[r2SCAN] Ge5Si7C4 (Pm), at 15 GPa: distance from silicon to the furthest atom in its first coordination sphere = 2.302 Å, change in cell volume = -9.946 %
[mBEEF] Ge2 I6 Sr1 (C2/m, #12), under biaxial strain of -2% in the (001) plane (remark: doubtful): direction-averaged hole mass mh (harmonic mean) = 1.068 mₑ
[PBEsol+D3(BJ)] HgMgS2 (R3m): average volume per atom = 23.3 A^3/atom
[LAK] C2 Ga1 Nb4 P1 (P-6m2, #187), pressurized to 3 GPa: density of states within about 0.2 eV of the Fermi energy = 0.346 states/eV per atom
[rSCAN] B2 Cr1 V1 (Cm, #8) (remark: doubtful: it includes the strain energy of another functional's geometry): enthalpy of formation = -0.66 eV/atom
[PBEsol] As2 Mg6 Mn1 (P-62m, #189), under uniaxial strain of -0.75% in the [0001] direction: length of lattice vector a = 7.179 Å, c-axis length = 3.955 Å, ρ = 3.298 g/cm3, mean nearest-neighbour distance = 2.766 Å, shortest As–X distance (X in the first shell) = 2.709 Å, distance from arsenic to the furthest atom in its first coordination sphere = 2.950 Å
[r2SCAN] Au2Ag6Sb (Immm): average volume per atom = 18.3 A^3/atom
[PET-OMat-S (machine-learned potential)] PbAuBiSe3 (P21/m): compression modulus = 18 GPa